DFT results

## ZrBrCl4 (C2)
HSE06 results
calculated direct band gap: 3.00 eV

## NbOCl2 (Pmn21)
HSE06 results
calculated direct band gap: 1.92 eV